{"formula": "gaseous W(CO)4(NCMe)", "case": "name: (acetonitrile)tetracarbonyltungsten", "xc": "ωB97X-D3(BJ)", "lowest sum of C and O Hirshfeld charges within one carbonyl ligand [e]": -0.07, "most positive Hirshfeld charge on a single CO ligand [e]": 0.07, "Hirshfeld group charge of the NCMe ligand [e]": -0.07}